First-principles data

Crystal & Space group & Case & Method & Remark & Result \\
\hline
Pt$_{4}$Ni$_{2}$Ge$_{3}$ & #38 & -0.5% uniaxial strain along [001] & PET-OMat-S (machine-learned potential) & - & volume per atom 14.9 Å³ per atom \\
wurtzite BN & - & +1.5% biaxial strain in the (0001) plane & DFT-LDA & - & orientationally averaged effective hole mass (harmonic average) 0.712 mₑ \\
LiNb$_{2}$AgO$_{6}$ & #155 & -1% uniaxial strain along [0001] & PET-OMat-S (machine-learned potential) & - & volume per atom 11.9 Å³ per atom \\
ordered SnSe$_{0.5}$Te$_{0.5}$ & #166 & at 3 GPa & PET-OMat-S (machine-learned potential) & without LO-TO splitting & highest Γ-point phonon frequency 131 1/cm \\
ordered Hf$_{0.5}$Zr$_{0.5}$O$_{2}$ & #115 & - & DFT-LDA & doubtful: it includes the strain energy of another functional's geometry & E$_{form}$ -3.92 eV per atom \\
ordered GeS$_{0.5}$Se$_{0.5}$ & #166 & - & DFT-LDA & - & lowest optical-branch frequency at the BZ center (negative for an imaginary mode) -74.55 1/cm \\
NbTaSi2 & Amm2 & - & PET-OMAD-S (machine-learned potential) & - & E$_{form}$ -0.40 eV per atom \\
TaNbO$_{5}$ & #6 & - & GGA-PBE & - & volume per atom 14.1 Å³ per atom \\